DFT results

Ca₂LuPt₇P₃ (calcium lutetium platinum phosphide) (space group I4̄m2) by DFT (PBEsol) => formation energy from the elements -1.08 eV atom⁻¹